Calculated properties

r2SCAN predicts that Bi2OSe2 (Ibam) has a mean Bader charge (Bi) of 1.45 e, a mean Bader charge (O) of -1.23 e and a mean Bader charge (Se) of -0.84 e.
r2SCAN+rVV10 predicts that LuSeBr (Pmmn) has a mean Bader charge (Lu) of 1.97 e, a mean Bader charge (Se) of -1.28 e and a mean Bader charge (Br) of -0.69 e.
r2SCAN predicts that Zr2Rh3Al9 (C2/c) has a mean Bader charge (Zr) of 1.31 e, a mean Bader charge (Rh) of -4.59 e and a mean Bader charge (Al) of 1.24 e.
r2SCAN gives Mn6NiPdN2 (P4/mmm) a mean Bader charge (Mn) of 0.85 e, a mean Bader charge (Ni) of -0.73 e, a mean Bader charge (Pd) of -1.07 e and a mean Bader charge (N) of -1.65 e.
r2SCAN gives Au6ZnGa2 (C2/m) a mean Bader charge (Au) of -0.37 e, a mean Bader charge (Zn) of 0.66 e and a mean Bader charge (Ga) of 0.77 e.
r2SCAN predicts that Ca3AgZn2 (P4/mmm) has a mean Bader charge (Ca) of 1.30 e, a mean Bader charge (Ag) of -1.32 e and a mean Bader charge (Zn) of -1.30 e.
r2SCAN predicts that La2N2S (C2/c) has a mean Bader charge (La) of 1.83 e, a mean Bader charge (N) of -1.13 e and a mean Bader charge (S) of -1.39 e.
r2SCAN+rVV10 gives C20H16Cl2N4O8Pt (P-1) a mean Bader charge (N) of -1.26 e, a mean Bader charge (H) of 0.13 e, a mean Bader charge (Pt) of 0.85 e, a mean Bader charge (C) of 0.20 e, a mean Bader charge (O) of -1.06 e and a mean Bader charge (Cl) of 3.31 e.
r2SCAN gives La2IrPt4Ga3 (P-4m2) a mean Bader charge (La) of 1.67 e, a mean Bader charge (Ir) of -0.58 e, a mean Bader charge (Pt) of -1.06 e and a mean Bader charge (Ga) of 0.49 e.
r2SCAN gives KLiHgS2 (I-4m2) a mean Bader charge (K) of 0.85 e, a mean Bader charge (Li) of 0.89 e, a mean Bader charge (Hg) of 0.36 e and a mean Bader charge (S) of -1.05 e.
r2SCAN predicts that MnPt2Cu (I4/mmm) has a mean Bader charge (Mn) of 1.05 e, a mean Bader charge (Pt) of -0.67 e and a mean Bader charge (Cu) of 0.29 e.
r2SCAN gives Sr2Cu4ZnGa3 (P-4m2) a mean Bader charge (Sr) of 1.38 e, a mean Bader charge (Cu) of -0.49 e, a mean Bader charge (Zn) of -0.07 e and a mean Bader charge (Ga) of -0.24 e.
r2SCAN gives Hf4SbAsP2 (P-6m2) a mean Bader charge (Hf) of 1.67 e, a mean Bader charge (Sb) of -1.28 e, a mean Bader charge (As) of -1.52 e and a mean Bader charge (P) of -1.95 e.
r2SCAN gives Pd4InGa3 (R3) a mean Bader charge (Pd) of -0.55 e, a mean Bader charge (In) of 0.67 e and a mean Bader charge (Ga) of 0.51 e.
r2SCAN predicts that ZnGa3 (P4/mmm) has a mean Bader charge (Zn) of 0.06 e and a mean Bader charge (Ga) of -0.02 e.
r2SCAN+U gives Cs2LiTiF6 (C2/m) a mean Bader charge (Cs) of 0.93 e, a mean Bader charge (Li) of 0.91 e, a mean Bader charge (Ti) of 2.16 e and a mean Bader charge (F) of -0.82 e.